When BiZnAu5 (P4/mmm) is calculated with DFT-r2SCAN, the heat of formation is -0.02 eV per atom.
When AlGa2Ni8 (Immm) is calculated with DFT-r2SCAN, the heat of formation is -0.24 eV per atom.
We ran DFT-r2SCAN on Zn2Au4CaSr (R-3m) and found that its heat of formation is -0.60 eV per atom.
We ran DFT-r2SCAN on In2Au4La (I4/mmm) and found that its heat of formation is -0.57 eV per atom.
We ran DFT-r2SCAN on Cu2Pd6Sb (C2/m) and found that its heat of formation is -0.19 eV per atom.
We ran r2SCAN+rVV10 on PaCaCs2S4 (P2/m) and found that its heat of formation is -1.95 eV per atom.
When Gd2BaTe4 (Pnma) is calculated with r2SCAN+rVV10, the heat of formation is -1.82 eV per atom.
When Cu2AgSn (Fm-3m) is calculated with DFT-r2SCAN, the heat of formation is 0.10 eV per atom.
When VTiLi2O4 (P2/m) is calculated with r2SCAN+U, the heat of formation is -2.69 eV per atom.
We ran DFT-r2SCAN on VTiLiO5 (C2/c) and found that its heat of formation is -2.79 eV per atom.
We ran DFT-r2SCAN on Zn4Ga5Al (P-1) and found that its heat of formation is 0.09 eV per atom.
We ran r2SCAN+rVV10 on HoPr2Na3Se6 (C2/m) and found that its heat of formation is -1.96 eV per atom.
When YCo2Ga3 (P6/mmm) is calculated with DFT-r2SCAN, the heat of formation is -0.38 eV per atom.
We ran r2SCAN+rVV10 on C44H28 (P-1) and found that its heat of formation is 0.05 eV per atom.
When AgZr4Si4 (C2/m) is calculated with DFT-r2SCAN, the heat of formation is -0.81 eV per atom.
When Ga3CoHf3 (C2/m) is calculated with DFT-r2SCAN, the heat of formation is -0.52 eV per atom.